Simulation summary

rev-vdW-DF2 gives adsorbed layer of Si atoms on Co/Si-terminated CoSi₂(110) (1.21 nm² surface supercell) (remark: not checked against measurements) an E_form per adsorbate (mean, 0.8 nm⁻², reference states SiH₄(g), H₂(g)) of -0.22 eV, an E_form per adsorbate (mean, 12.4 nm⁻², reference states SiH₄(g), H₂(g)) of -0.36 eV and an E_form per adsorbate (mean, 14.8 nm⁻², reference states SiH₄(g), H₂(g)) of -0.35 eV.
r²SCAN+rVV10 gives one HCl molecule in densified SiO₂ glass (remark: not checked against measurements; the glass is a bond-switching model; for the intact gas, which may also react with the glass) a binding energy at the deepest site in the host (free gas as zero, negative if bound, median across 5 cells) of -0.08 eV and an energy of solution from the free gas into the most stable site, zero-point energy included (negative if bound, median of 5 simulation cells) of -0.02 eV.